DFT results

Crystal & Symmetry & Functional & Remark & net spin moment [μB per atom] \\
\hline
GaZn$_{3}$AgS$_{5}$ & P1, No. 1 & DFT-r2SCAN & - & 0.00 \\
ordered Sn$_{0.025}$Ge$_{0.625}$Si$_{0.35}$ & P$\bar{4}$, No. 81 & DFT-r2SCAN & - & 0.00 \\
GaMg$_{2}$AgS$_{4}$ & I$\bar{4}$2m, No. 121 & DFT-r2SCAN & - & 0.00 \\
InYPb$_{2}$Ca$_{2}$Te$_{6}$ & C2/m, No. 12 & DFT-r2SCAN & - & 0.00 \\
ordered Hf$_{0.25}$Zr$_{0.75}$C & R$\bar{3}$m, No. 166 & DFT-r2SCAN & - & 0.00 \\
CuPSe & Pbcn, No. 60 & DFT-r2SCAN & - & 0.00 \\
Zn3Sn5Ge2P6 & I-43m & DFT-r2SCAN & - & 0.00 \\
Y$_{4}$LaBaO$_{8}$ & Amm2, No. 38 & DFT-r2SCAN & - & 0.00 \\
NbAg$_{3}$O$_{4}$ & P$\bar{1}$, No. 2 & DFT-r2SCAN & - & 0.00 \\
SnAl$_{2}$O$_{5}$ & Cmcm, No. 63 & DFT-r2SCAN & - & 0.00 \\
CaYSc2SiAs & P4/nmm & DFT-r2SCAN & the magnetic order is undecided & 0.27 \\
GaONH$_{2}$ & Pmm2, No. 25 & r2SCAN+rVV10 & - & 0.00 \\
ScHfSi2 & Amm2 & DFT-r2SCAN & - & 0.00 \\
V5B12 & R-3m & DFT-r2SCAN & - & 0.00 \\
InKTe$_{2}$ & R$\bar{3}$m, No. 166 & r2SCAN+rVV10 & - & 0.00 \\
HfYGe$_{2}$ & Pmn2$_{1}$, No. 31 & DFT-r2SCAN & - & 0.00 \\
Ag2AuSb & Cmcm & DFT-r2SCAN & - & 0.00 \\
Ag$_{2}$PtF & R3m, No. 160 & DFT-r2SCAN & the magnetic order is undecided & 0.08 \\
La$_{11}$Se$_{8}$S$_{8}$ & P$\bar{4}$, No. 81 & DFT-r2SCAN & - & 0.00 \\
PdGe2 & Pnnm & DFT-r2SCAN & - & 0.00 \\
zeta-Nb$_{2}$O$_{5}$ & - & DFT-r2SCAN & - & 0.00 \\
ordered In$_{1.5}$Ga$_{0.5}$O$_{3}$ & Ia$\bar{3}$, No. 206 & DFT-r2SCAN & - & 0.00 \\
Cu$_{3}$KS$_{2}$ & P$\bar{3}$m1, No. 164 & DFT-r2SCAN & - & 0.00 \\
Sn$_{2}$TiO$_{6}$ & P$\bar{4}$2$_{1}$m, No. 113 & DFT-HSE06 & - & 0.00 \\